Computed values

crystal	symmetry	case	theory	remark	result
NbSi$_2$	P6$_2$22	vacancy-assisted iron migration, Nb sublattice, paired with V_Nb, rich limits at the elemental references or the onset of spontaneous vacancy formation, other compounds not considered	r²SCAN	this method missed its lab check; an upper bound; diffusion in real samples may be far faster	activation energy of diffusion with equilibrium vacancies (Nb-rich) 8.51 eV; activation energy of diffusion with equilibrium vacancies (Si-rich) 6.90 eV
Cu	Fm$\bar{3}$m	cleavage along a (100) plane doped with Al at Cu sites, Al coverage 3.92 atoms nm⁻² or 1 per 4 primitive 1×1 cells, no net cell charge, cleavage through a 1.79 Å interlayer gap	r2SCAN+rVV10 on r2SCAN geometries	the same calculation in r2SCAN missed its lab check	change in the relaxed work of separation per Al atom (its segregation energy from the crystal to the new surface, negative if it embrittles) -0.17 eV; relative change in the relaxed work of separation (from the pure crystal's) -2.6 %
OH-terminated amorphous SiO$_2$ (4.1 OH nm⁻²)	-	reaction O-H* + (O)2Zr(NEtMe)2* → (O)3Zr(NEtMe)* + HNEtMe (later ligand exchange; following O-H* + Zr(NEtMe)4 → O-Zr(NEtMe)3* + HNEtMe and then O-H* + O-Zr(NEtMe)3* → (O)2Zr(NEtMe)2* + HNEtMe; the grafted Zr is bonded to two O of the surface), 1.45 nm² supercell	r2SCAN+rVV10	may be largely strain; one patch of a glass that a learned potential made	length of the new Zr-O bond in the product 2.00 Å
hydroxylated monoclinic ZrO$_2$ (001) facet with 7.5 μ-OH groups per nm²	-	C atom (in C12H29N3Ta; bonded to 2 H, N and C; one of 4 alike) of the adsorbed product of the step O-H* + Ta(NtBu)(NEt2)3 → O-Ta(NtBu)(NEt2)2* + HNEt2, adsorbate coverage of 0.93 per nm²	r2SCAN ΔSCF on r2SCAN+rVV10 geometries	its lab check passed, but had no case like this; the product may have lower forms	core-level C 1s binding energy (from the vacuum level of the adsorbate-free surface, calibrated to one measured line) 290.19 eV